formula  system  method  remark  N 1s BE (vs. E$_{vac}$ of the adsorbate-free surface, one-point calibration to experiment) [eV]
hydroxylated monoclinic HfO2(-111), with 2.3 terminal OH, 2.3 bridging OH and 2.3 H2O per nm²  N atom (in C6H18N3Sn; bonded to 2 C and Sn, and to Hf of the surface) of the adsorbed product of the step O-H* + Sn(NMe2)4 → O-Sn(NMe2)3* + HNMe2, coverage 0.76 per nm²  HSE06 ΔSCF on r2SCAN+rVV10 geometries  its lab check passed, but had no case like this; the product may have lower forms  403.11